When HfO2: monoclinic HfO2 with 1 F and 2 H added, and 1 O removed, in charge state +1, structure 3a0e9e is calculated with PBEsol, the energy from the start is 0.05 eV.
We ran r2SCAN on Si: silicon with 2 B and 1 F added, and 1 Si removed, in charge state −1, structure 7e2c4e and found that its energy from the start is -1.91 eV.